{"formula": "Ti2Ge", "case": "(10-10) slab, ~12 Å thick, outermost Ti replaced by W", "xc": "mBEEF", "density of states within about 0.2 eV of the Fermi energy [states/eV per atom]": 0.694}
{"formula": "HfTi4C5", "sg": "I4/mmm", "case": "(110) slab, thickness t = 8.7 Å", "xc": "r²SCAN", "density of states within about 0.2 eV of the Fermi energy [states/eV per atom]": 0.150}
{"formula": "CaMgLa2", "sg": "P4/mmm", "xc": "HSE06", "density of states within about 0.2 eV of the Fermi energy [states/eV per atom]": 0.659, "mean Fermi speed [10⁵ m/s]": 3.064}
{"formula": "Mg6MnGa2", "case": "(10-10) slab, ~14 Å thick, indexed on the ordered crystal's axes", "xc": "LDA", "remark": "not the ground state", "density of states within about 0.2 eV of the Fermi energy [states/eV per atom]": 0.583, "spin polarization P close to the Fermi level [%]": -35.95, "largest single-site spin moment (m_max) [Bohr magnetons]": 3.811}
{"formula": "Y2AuZn", "sg": "Fm-3m", "xc": "OFR2", "density of states within about 0.2 eV of the Fermi energy [states/eV per atom]": 0.660}
{"formula": "MoNi4", "sg": "I4/m", "xc": "r2SCAN+SOC", "density of states within about 0.2 eV of the Fermi energy [states/eV per atom]": 0.980}
{"formula": "Ir2Rh", "sg": "P4/mmm", "case": "(101) slab, thickness t = 10.5 Å", "xc": "SG4", "density of states within about 0.2 eV of the Fermi energy [states/eV per atom]": 1.193}
{"formula": "Ta2Mo3S5Se5", "sg": "Cm", "case": "sheet, 2 layers", "xc": "r2SCAN+D3(BJ)", "density of states within about 0.2 eV of the Fermi energy [states/eV per atom]": 0.391}
{"formula": "IrCo7", "sg": "R-3m", "case": "(11-20) surface, 6.3 Å film", "xc": "PBEsol", "density of states within about 0.2 eV of the Fermi energy [states/eV per atom]": 1.265, "spin polarization P close to the Fermi level [%]": -52.87, "largest single-site spin moment (m_max) [Bohr magnetons]": 1.876}
{"formula": "Ni5GeAs2", "sg": "Immm", "xc": "PBEsol", "density of states within about 0.2 eV of the Fermi energy [states/eV per atom]": 0.682, "Voigt–Reuss–Hill shear modulus [GPa]": 60.82, "Hill-averaged Young's modulus [GPa]": 163.9, "VRH Poisson's ratio": 0.348, "polycrystalline P-wave velocity [km s⁻¹]": 5.504, "polycrystalline transverse sound velocity [km s⁻¹]": 2.660}
{"formula": "NbIrIn", "sg": "P-62m", "case": "(10-10) slab, thickness t = 6.7 Å", "xc": "LDA", "density of states within about 0.2 eV of the Fermi energy [states/eV per atom]": 0.878}
{"formula": "η-TiNi3", "sg": "P6_3/mmc", "case": "(0001) slab, thickness t = 18.5 Å", "xc": "LDA (VWN)", "density of states within about 0.2 eV of the Fermi energy [states/eV per atom]": 0.401}
{"formula": "VMo", "case": "(001) slab, ~12 Å thick ({100} of the parent cubic lattice), outermost Mo replaced by Cr", "xc": "PBEsol+SOC", "remark": "doubtful", "density of states within about 0.2 eV of the Fermi energy [states/eV per atom]": 0.986, "largest single-site spin moment (m_max) [Bohr magnetons]": 2.061, "largest absolute orbital contribution to an atom's magnetic moment [Bohr magnetons]": 0.022}
{"formula": "Hf2Nb2CN2", "sg": "Imm2", "case": "(100) slab, thickness t = 11.0 Å", "xc": "PBEsol", "density of states within about 0.2 eV of the Fermi energy [states/eV per atom]": 0.442}
{"formula": "ScPd4Au5", "sg": "P-1", "xc": "r²SCAN", "density of states within about 0.2 eV of the Fermi energy [states/eV per atom]": 0.295}
{"formula": "PdNi4Cu4", "sg": "I4/mmm", "case": "(110) slab, thickness t = 10.7 Å", "xc": "r2SCAN+rVV10", "density of states within about 0.2 eV of the Fermi energy [states/eV per atom]": 0.809, "spin polarization P close to the Fermi level [%]": -53.99, "largest single-site spin moment (m_max) [Bohr magnetons]": 0.886}
{"formula": "Fe2Ni7", "sg": "P-31m", "case": "(0001) slab, thickness t = 12.0 Å", "xc": "HSE06", "remark": "doubtful: the cells may be in different spin or electronic states, so their differences needn't come from the stated change", "density of states within about 0.2 eV of the Fermi energy [states/eV per atom]": 0.312, "spin polarization P close to the Fermi level [%]": -27.64}
{"formula": "BaPd2SnSb", "sg": "P21/m", "xc": "PBEsol", "remark": "doubtful", "density of states within about 0.2 eV of the Fermi energy [states/eV per atom]": 0.470}
{"formula": "GaAlNAs", "sg": "Pmn21", "xc": "r²SCAN", "density of states within about 0.2 eV of the Fermi energy [states/eV per atom]": 0.069}
{"formula": "Sc3AgIn2", "sg": "P-3m1", "case": "(10-10) slab, thickness t = 8.5 Å", "xc": "PBEsol", "density of states within about 0.2 eV of the Fermi energy [states/eV per atom]": 1.098}
{"formula": "BaIr2BAs", "sg": "I4mm", "case": "(100) slab, thickness t = 9.9 Å", "xc": "r2SCAN+SOC", "density of states within about 0.2 eV of the Fermi energy [states/eV per atom]": 0.413}
{"formula": "Sc2SbTe", "sg": "P63/mmc", "case": "(11-20) surface, 10.2 Å film", "xc": "LDA", "density of states within about 0.2 eV of the Fermi energy [states/eV per atom]": 0.585}
{"formula": "W6Ag", "sg": "C2/m", "case": "(001) slab, thickness t = 10.5 Å", "xc": "PBEsol", "density of states within about 0.2 eV of the Fermi energy [states/eV per atom]": 0.964}
{"formula": "LuNiAl2", "sg": "Cmcm", "case": "(001) slab, thickness t = 10.2 Å", "xc": "r2SCAN+rVV10", "density of states within about 0.2 eV of the Fermi energy [states/eV per atom]": 0.528}